DFT results

When a pair made of an As-on-N substitution and an interstitial F atom (As_N–Fᵢ) in alpha-gallium mononitride (charge 0, spin 1/2, about Cs symmetry, nucleus: Ga with 4 N at 1.97 to 2.01 Å and 1 F at 2.04 Å, 3.79 Å from the atom with the most spin, mean of 2 alike) is calculated with PBEsol on HSE06 geometries (remark: this charge is never the stable one), the ⁶⁹Ga quadrupole coupling constant is -5.90 MHz and the net spin within the atom's Voronoi cell is -0.001 electrons.

When a pair made of an In-on-Ga substitution and a missing Ga atom (InGa–VGa) in β-gallium sesquioxide (charge -1, spin 1, on the Ga site with 4 O at a mean 1.84 Å and the Ga site with 6 O at a mean 2.00 Å, about Cs symmetry, nucleus: Ga with 6 O at 1.91 to 2.09 Å, 1.98 Å from the atom with the most spin, mean of 2 alike) is calculated with hybrid DFT (HSE06), the ⁶⁹Ga quadrupole coupling constant is 12.3 MHz, the asymmetry parameter η is 0.18, the net spin within the atom's Voronoi cell is -0.006 electrons, the spin-up minus spin-down s occupation in the atom's PAW sphere is -0.005 electrons, the spin-up minus spin-down p occupation in the atom's PAW sphere is -0.007 electrons and the d-orbital spin population in the atom's PAW sphere is 0.002 electrons.